Compound  Space group  System  Method  Substitutional energy [eV]
tetragonal Sn₈GeSi₇  P4̄  In atom occupying a Sn lattice site (site 2 of 4), 1 in 16  r2SCAN meta-GGA  0.17
triclinic SnSi₆C₄Ge₃  P1  B atom occupying a Si lattice site (site 1 of 6), 1 in 18  DFT (PBEsol)  1.37